We ran r2SCAN meta-GGA on AgZnPS4 [I-4] and found that its formation energy is -0.47 eV per atom. We ran r2SCAN meta-GGA on triclinic CuNaH3 [P-1, no. 2] and found that its formation energy is -0.09 eV per atom. We ran r2SCAN meta-GGA on tetragonal Cu4Mn [I4/m, no. 87] and found that its formation energy is -0.04 eV per atom. When rhombohedral Ag3PtPd3 [R-3, no. 148] is calculated with r2SCAN meta-GGA, the formation energy is -0.04 eV per atom. We ran r2SCAN meta-GGA on tetragonal LaSrNa2F8 [I-4m2, no. 119] and found that its formation energy is -3.47 eV per atom. When monoclinic PaRbCs2O4 [P2/m, no. 10] is calculated with r2SCAN meta-GGA, the formation energy is -2.57 eV per atom. We ran r2SCAN meta-GGA on triclinic Pd4AcH6 [P1, no. 1] and found that its formation energy is -0.35 eV per atom. We ran r2SCAN meta-GGA on tetragonal Sn4PdIr3Ca2 [P-4m2, no. 115] and found that its formation energy is -0.54 eV per atom.